First-principles data

* Ba2Sb2O2Se3 (space group C2/m): r2SCAN+rVV10 stiffness coefficient c11 62.6 GPa, stiffness coefficient c12 36.0 GPa, stiffness coefficient c13 24.6 GPa, stiffness coefficient c22 93.2 GPa, stiffness coefficient c23 17.3 GPa, stiffness coefficient c33 75.7 GPa
* tetragonal Cu3 Ni4 V1 (space group I4/mmm, #139): r²SCAN magnetic moment 0.0 μB/atom
* cubic F6 Ge1 Sn1 (space group Fm-3m, #225): r²SCAN Bader partial charge averaged over Sn sites 1.79 e, Bader partial charge averaged over Ge sites 2.81 e, Bader partial charge averaged over F sites -0.77 e
* orthorhombic TlI3 (thallous triiodide) (space group Pnma, #62): r2SCAN+SOC spin splitting ΔE_VB 0.00 meV, k-linear spin-splitting coefficient of the valence band 0.00 eV Å, energy separation of the spin-split conduction bands 0.00 meV, spin-splitting parameter α of the conduction band 0.00 eV Å